At the r2SCAN+rVV10 level, BaCd$_2$Rb$_2$Se$_4$ [C2/m] shows an E$_{form}$ of -1.35 eV atom⁻¹. At the DFT-r2SCAN level, Mg5PdCu4 [P4/mmm] shows a real part ε$_1$ of the complex permittivity for 633 nm light of -17 and an ε″(633 nm) of 15. According to r2SCAN+rVV10, NiTa$_2$Te$_7$ [C2/m] has a number of electrons in occupied 5p states per Te atom of 4.2 and a tellurium 5p band centre (filled states only, Fermi level at zero) of -3.41 eV. According to r2SCAN+U, Na2AgUCl8 [P2/m] has an unsigned on-site spin magnetic moment (U, w/ SOC) of 1.05 μ_B. At the r2SCAN+rVV10 level, C$_{14}$H$_8$Br$_2$F$_2$O$_2$ [P2$_1$/c] shows an electron effective mass of 3.50 m₀. At the DFT-HSE06 level, C16H30N2NiO10 [P-1] shows a calculated E$_{gap}$ of 4.68 eV. At the r2SCAN+rVV10 level, Cr$_2$PaSe$_6$ [C2/m] shows a plasma frequency of 1.40 eV, a square root of the mean-square Fermi velocity of 2.37 ×10⁵ m/s, a λ × ρ$_0$ of 62.8 ×10⁻¹⁶ Ω m², a ħω_p,min of 0.97 eV, a largest intraband plasma frequency of 1.90 eV and a figure of merit ρλ along the optimal transport axis of 36.4 ×10⁻¹⁶ Ω m². At the DFT-r2SCAN level, pentlandite nonacobalt octasulfide shows a wavelength of the reflectance dip of 690 nm and a R$_{min}$ at the reflectivity dip of 54 %. According to DFT-HSE06, F$_{10}$NbP [P$\bar{1}$] has a calculated E$_{gap}$ of 6.77 eV. According to DFT-r2SCAN, Au$_2$Cu$_3$Zn$_6$ [Imm2] has an imaginary part of the interband dielectric function at 3 eV of 13 and an imaginary part of the interband dielectric function at 5 eV of 4.9. According to r2SCAN+rVV10, SSb$_2$Te$_3$Y$_6$ [C2/m] has an E$_{form}$ of -1.65 eV atom⁻¹. According to DFT-r2SCAN, L12 Pt$_3$Zn has an imaginary part of the interband dielectric function at 0.5 eV of 40, an imaginary part of the interband dielectric function at 0.75 eV of 32, an imaginary part of the interband dielectric function at 1 eV of 36, an imaginary part of the interband dielectric function at 1.25 eV of 38, an imaginary part of the interband dielectric function at 1.5 eV of 29 and an imaginary part of the interband dielectric function at 2 eV of 27.